Calculated properties

Formula	Space group	Case	Theory	Remark	¹³⁹La isotropic hyperfine coupling constant [MHz]	Anisotropic ¹³⁹La hyperfine coupling constant b (A∥ = a + 2b) [MHz]
hexagonal La2O3	P-3m1, #164	O_i-Si_La complex, charge +2, spin 1/2, about Cs symmetry, nucleus: La with 8 O at 2.31 to 3.20 Å, 2.59 Å from the atom with the most spin, mean of 2 alike	DD-PBE0 on HSE06 geometries	the isotropic part lacks core polarization	-5.33	2.90
α-Al2O3	R-3c, #167	La_Al-Ge_Al complex, charge +2, spin 1/2, about C1 symmetry, nucleus: La with 11 O at 2.13 to 3.04 Å, part of the defect, 4.13 Å from the atom with the most spin	PBEsol on HSE06 geometries	the isotropic part lacks core polarization	-13.5	62.9
monoclinic HfO2	P21/c	La on Hf's site next to Nb on Hf's site, charge -1, spin 1/2, about C1 symmetry, nucleus: La with 7 O at 2.25 to 2.44 Å, part of the defect, 3.34 Å from the atom with the most spin	DD-PBE0 on HSE06 geometries	hardly checked against measurements for such a metal; the isotropic part lacks core polarization	1.93	0.52